Calculated properties

* HfMoCu (P4/nmm): DFT-r2SCAN reflectance (450 nm) 56 %, reflectance (550 nm) 57 %, reflectance (633 nm) 52 %, reflectance (650 nm) 50 %